Calculated properties

Q: What does DFT-r2SCAN give for 3R-YCuO2?
A: The m_e* in the ab plane is 0.66 m0 and the effective mass of electrons along the crystallographic c axis is 0.82 m0.

Q: What does r2SCAN+rVV10 give for In7Te10 (indium telluride) (No. 155)?
A: The m_e* in the ab plane is 1.3 m0 and the effective mass of electrons along the crystallographic c axis is 0.54 m0.

Q: What does r2SCAN+U give for Ba4Mn3TiO12 (barium manganese titanium oxide) (No. 166)?
A: The m_e* in the ab plane is 18 m0.

Q: What does r2SCAN+rVV10 give for Cs3PdO2 (cesium palladium oxide) (No. 58)?
A: The m_e* along a is 4.1 m0 and the effective mass of electrons along the crystallographic c axis is 6.2 m0.

Task: estimate the r2SCAN+rVV10 result for Tl2MgCdBr6 (R-3).
Answer: m_e* in the ab plane 0.58 m0 and effective mass of electrons along the crystallographic c axis 0.41 m0

Q: What does r2SCAN+U give for Sr5Mn3O12F (P63/m)?
A: The m_e* in the ab plane is 11 m0 and the effective mass of electrons along the crystallographic c axis is 5.9 m0.

Task: estimate the DFT-r2SCAN result for NaCaPS4 (No. 11).
Answer: electron effective mass along the b axis 0.56 m0, effective electron mass m*_e (∥ [10−1]) 0.91 m0 and electron m* at 12° relative to [101] 2.6 m0

Q: What does r2SCAN+rVV10 give for Ba5SnTe6 (barium tin telluride) (No. 12)?
A: The electron effective mass m_e* at 17° from a is 0.40 m0 and the electron mass transverse to that direction is 0.42 m0.

Q: What does DFT-r2SCAN give for Y5O4(TeO3)2Cl3 (C2/m)?
A: The electron effective mass along the b axis is 0.57 m0, the effective mass of electrons along the crystallographic c axis is 1.5 m0 and the electron effective mass perpendicular to the bc plane is 36 m0.

Q: What does r2SCAN+rVV10 give for C24H46Cl2P2Pd (No. 2)?
A: The electron m* at 11° relative to [1−10] is 13 m0.

Q: What does DFT-r2SCAN give for Cs3Ga4Al5 intermetallic (No. 119)?
A: The m_e* in the ab plane is 0.42 m0 and the effective mass of electrons along the crystallographic c axis is 0.37 m0.

Task: estimate the r2SCAN+rVV10 result for BaLu2Se4 (barium lutetium selenide) (No. 62).
Answer: electron effective mass along the b axis 0.24 m0, effective mass of electrons along the crystallographic c axis 0.57 m0 and m_e* along a 0.99 m0

Q: What does DFT-r2SCAN give for RbFe2S3 (rubidium iron sulfide) (No. 63)?
A: The effective mass of electrons along the crystallographic c axis is 14 m0, the m_e* along a is 21 m0 and the electron effective mass along the b axis is 30 m0.

Task: estimate the r2SCAN+U result for LuFeO3 (P63cm).
Answer: m_e* in the ab plane 4.5 m0

Task: estimate the r2SCAN+rVV10 result for KPtPS4 (No. 140).
Answer: m_e* in the ab plane 0.92 m0 and effective mass of electrons along the crystallographic c axis 0.44 m0

Task: estimate the DFT-r2SCAN result for InRhTeO6 (No. 163).
Answer: m_e* in the ab plane 0.41 m0 and effective mass of electrons along the crystallographic c axis 0.34 m0

Task: estimate the r2SCAN+rVV10 result for CsRb2KCl4 (cesium rubidium potassium chloride) (No. 10).
Answer: electron effective mass m_e* at 8° from the (001) normal 0.45 m0 and electron mass transverse to that direction 0.44 m0

Task: estimate the r2SCAN+rVV10 result for LiPuSnCl6 (lithium plutonium tin chloride) (No. 163).
Answer: m_e* in the ab plane 26 m0 and effective mass of electrons along the crystallographic c axis 35 m0

Task: estimate the DFT-r2SCAN result for CaPd3F9 (calcium palladium fluoride) (No. 9).
Answer: electron effective mass at 9° from the normal to the bc plane 3.4 m0, electron effective mass along the b axis 7.8 m0 and m_e* (9° from [001]) 20 m0

Q: What does DFT-r2SCAN give for CsK2ZnH5 (cesium potassium zinc hydride) (No. 140)?
A: The m_e* in the ab plane is 0.68 m0 and the effective mass of electrons along the crystallographic c axis is 0.58 m0.

Q: What does r2SCAN+rVV10 give for Cs2Pm2ZrS6 (C2/m)?
A: The electron effective mass along the b axis is 0.41 m0, the electron m* at 18° relative to [101] is 0.83 m0 and the electron m* at 6° relative to [10−1] is 1.9 m0.

Q: What does DFT-r2SCAN give for Zn2GaO2N (No. 36)?
A: The effective mass of electrons along the crystallographic c axis is 0.19 m0, the electron effective mass along the b axis is 0.20 m0 and the m_e* along a is 0.20 m0.

Q: What does DFT-r2SCAN give for BaAlSi4O3N5 (No. 36)?
A: The effective mass of electrons along the crystallographic c axis is 0.63 m0, the electron effective mass along the b axis is 0.67 m0 and the m_e* along a is 0.68 m0.

Task: estimate the r2SCAN+rVV10 result for SrSiS3 (No. 14).
Answer: electron effective mass m_e* at 8° from a 1.4 m0, electron effective mass along the b axis 2.1 m0 and electron effective mass m_e* at 8° from the (001) normal 3.9 m0

Task: estimate the r2SCAN+rVV10 result for alpha-Cs2CdI4 (No. 11).
Answer: electron effective mass along the b axis 0.37 m0, electron m* at 17° relative to [101] 0.45 m0 and electron m* at 3° relative to [10−1] 0.68 m0

Task: estimate the DFT-r2SCAN result for NaH2PO4·2H2O (No. 19).
Answer: m_e* along a 0.52 m0, electron effective mass along the b axis 0.54 m0 and effective mass of electrons along the crystallographic c axis 0.55 m0

Task: estimate the DFT-r2SCAN result for HoPtF7 (P21/c).
Answer: electron effective mass m_e* at 13° from the (001) normal 2.8 m0, electron effective mass m_e* at 13° from a 8.4 m0 and electron effective mass along the b axis 10 m0

Q: What does DFT-r2SCAN give for GdTaO4 (gadolinium tantalum oxide) (No. 88)?
A: The m_e* in the ab plane is 4.3 m0 and the effective mass of electrons along the crystallographic c axis is 36 m0.

Task: estimate the r2SCAN+rVV10 result for C4H8N10O2 (No. 2).
Answer: electron m* at 13° relative to [11−1] 3.2 m0, electron m* at 17° relative to [1−10] 13 m0 and electron m* at 6° relative to [101] 24 m0

Task: estimate the r2SCAN+rVV10 result for C18H18O4 (No. 2).
Answer: electron effective mass m_e* at 25° from a 7.0 m0 and electron m* at 8° relative to [1−10] 20 m0

Q: What does r2SCAN+rVV10 give for IrI3 (iridium iodide) (No. 148)?
A: The m_e* in the ab plane is 2.7 m0 and the effective mass of electrons along the crystallographic c axis is 1.3 m0.

Q: What does r2SCAN+rVV10 give for U2H2Br3Cl (P3m1)?
A: The m_e* in the ab plane is 3.2 m0.